First-principles data

crystal; system; method; remark; result
gaseous Zr(NMe2)2; name: bis(dimethylamido)zirconium; ωB97M-V//ωB97X-D3(BJ); "not checked against measurements; a ground state's spin is unsure; spin-contaminated"; "adiabatic ionization energy 5.49 eV; vertical electron affinity 0.20 eV; adiabatic electron affinity 0.36 eV"
polar orthorhombic (Pca21) HfO2 with Sc on 3.12% of the cation sites and Nb on 3.12% of the cation sites; stress-free, one quasi-random Hf30ScNbO64 cell, uniform polarization reversal with the polar and spacer layers swapping roles; HSE06 on r2SCAN+rVV10 geometries; "not checked against measurements; may be too low, as this method's own top may lie elsewhere; another path to the same state is lower"; switching barrier 41.6 meV per formula unit